orthorhombic Sc₂Ag₃Sn₃ [Pmmm, #47] by r2SCAN meta-GGA → shortest Ag–Ag distance 2.93 Å, shortest Sc–Sn distance 3.00 Å, shortest Ag–Sn distance 3.01 Å
monoclinic RbBaTaSe₄ [P2₁/m, #11] by r2SCAN+rVV10 → shortest Ta–Se distance 2.39 Å, shortest Ba–Se distance 3.29 Å, shortest Rb–Se distance 3.48 Å